Crystal & Space group & Method & Total energy minus that of the Cm configuration in which 80% of pairs are unlike [meV/atom] \\
\hline
Ta2Nb2Ru5Co & C2/m & PET-OMat-S (machine-learned potential) & 8.820 \\